DFT results

Calculations on an O atom (bonded to 3 In and 1 Ga; 2.86 Å from the defect) at interstitial H (charge -1; as H on metal; nearest metals In at 1.8 Å, In at 2.2 Å, Ga at 2.6 Å, In at 2.8 Å and In at 3.4 Å) in a-In–Ga–Zn–O with cation ratio In:Ga:Zn = 3:1:1 with LAK on r2SCAN geometries (remark: such values missed their lab check; a learned potential made the glass; usually not the lowest form at this charge; includes a lasting rearrangement of the glass) yield a ¹⁷O quadrupole coupling constant (C_Q) of -2.90 MHz.
With PBE0-D3(BJ)/SMD//B3LYP-D4, we obtain for the aqueous reaction H3PO4 + SiH2(GeH3)2 → P(O)(OH)2(OSiH2GeH3) + GeH4 (undissociated molecules at 1 mol/L in pure water, no explicit solvent) (remark: checked against only a few measurements) a change in Gibbs energy on reaction at 25 °C of -39.0 kJ mol⁻¹.
With r2SCAN+rVV10, we obtain for HCl adsorbed on Si(100)-(2×1) with one NH2 and one H per dimer, all NH2 on the same side of the row (coverage 0.85 per nm², reacted: split into Cl (unbound) and H (on N), 1 Cl-H bond opened) (remark: not checked against measurements; other products may be lower) an energy change on reactive adsorption of the gas-phase molecule (negative if exothermic) of -0.91 eV.
Calculations on the reaction Ca* + 2 F* + 2 Sn(acac)2(g) → Ca vacancy + Ca(acac)2(g) + 2 SnF(acac)(g) at a top Ca atom (originally bonded to 7 F) on CaF2(111) (1.52 nm² cell) with RPBE//r2SCAN+rVV10 (remark: r2SCAN+rVV10 missed its lab check on which materials etch) yield a ΔE_rxn per atom removed (overall reaction) of 2.74 eV.
Calculations on the aqueous equilibrium [Hf(OH)4(H2O)2] + NO3⁻ + H⁺ ⇌ [Hf(NO3)(OH)3(H2O)3] (ligand, in any protonation state: nitrate) with PBE0-D3(BJ)/SMD//B3LYP-D4 with no outer waters and a literature proton hydration energy (remark: not checked against measurements, and ωB97M-V/SMD's mean absolute error on binding constants is 8.1 log units) yield a log K at 25 °C of 1.8.
Calculations on the gas-phase dissociative ionization e⁻ + tBuCl → tBu + Cl⁺ + 2 e⁻ (parent molecule: tert-butyl chloride) with r2SCAN-D4//ωB97X-D3(BJ) yield a 0 K thermochemical limit for the reaction of 16.40 eV.
Calculations on H trapped at a vacancy of C in Mo2C (Pbcn) with PBEsol on rescaled r2SCAN geometries (remark: not checked against measurements) yield a log10 of the vacancy-to-host-atom ratio at which half of the hydrogen is trapped at 100 °C of -8.5, a log10 of the vacancy-to-host-atom ratio at which half of the hydrogen is trapped at 400 °C of -4.8 and a log10 of the vacancy-to-host-atom ratio at which half of the hydrogen is trapped at 800 °C of -3.1.
With a mean-field microkinetic model on optB88-vdW//rev-vdW-DF2 (worse than guessing on published processes), we obtain for thermal ABC-type ALD of NbSi2 (A = Nb(CH3)3Cl2, B = SiH4, C = H2) on Si-terminated NbSi2(10-12) (doses: 10 Pa for 2 s then 100 Pa for 10 s then 100 Pa for 10 s, with 5 s purges) (remark: this model missed its lab check; the model has no sink for the precursor's carbon, so any that stays limits growth; some by-products' volatility is assumed; saturation is unsure, as dense layers rebuild the surface; no growth of NbSi2, with solid SiC favoured; that may be false, as this functional puts deposition too far uphill) a net Nb gain per ALD cycle at a substrate temperature of 300 °C of 0.13 atoms/nm² and a net Si gain per ALD cycle at a substrate temperature of 300 °C of 0.26 atoms/nm².
Calculations on an O atom (bonded to 1 In, 1 Ga and 2 Zn; 3.08 Å from the defect) at interstitial H (charge -1; as H on metal; nearest metals Zn at 1.6 Å, In at 1.9 Å, Ga at 2.8 Å, In at 2.9 Å and In at 2.9 Å) in a-In–Ga–Zn–O with cation ratio In:Ga:Zn = 1:2:1 with r2SCAN (remark: not checked against measurements; a learned potential made the glass; usually not the lowest form at this charge; without the cell's charged background, about 0.2 eV higher per unit of positive charge; with the core hole its sign may differ) yield an O 1s XPS binding energy shift (initial-state approximation) referenced to the mean of all O sites in the defect-free film of 0.28 eV and an initial-state O 1s core-level binding energy shift relative to the same atom in the defect-free structure of 0.19 eV.
Calculations on interstitial H (charge 0; as H on metal; nearest metals Zn at 1.7 Å, Zn at 1.8 Å, In at 3.0 Å, In at 3.1 Å and Zn at 3.2 Å) in a-InZnO (In:Zn = 1:1) with HSE06 on r2SCAN geometries (remark: not checked against measurements; a learned potential made the glass; the structure isn't a minimum in HSE06; this form is never the stable one in HSE06) yield a standard deviation of the full EPR spectrum due to In, Ga and H hyperfine splittings of 16.7 mT, an rms width of the whole ESR spectrum from In, Ga and H hyperfine coupling with the dominant nucleus omitted of 8.6 mT and a fractional spin participation ratio in a supercell of approximately 160 atoms of 0.043.
With ωB97M-V without VV10//ωB97X-D3(BJ), we obtain for gaseous Ni(iPr-amd) (name: (N,N'-diisopropylacetamidinato)nickel) (remark: not checked against measurements) an isotropic static electronic polarizability of 21.9 Å3.
Calculations on Mo((CH3)3CN)2(N(CH3)2)2 adsorbed on Mo(110) precovered with 11.4 Si per nm² (1.75 nm² cell) with rev-vdW-DF2 (remark: this method missed its lab check on clean surfaces; the surface itself rearranges) yield a chemisorption or physisorption energy (negative if bound) of -2.59 eV and an E_ads − E_ads(clean surface), positive if weaker of 2.09 eV.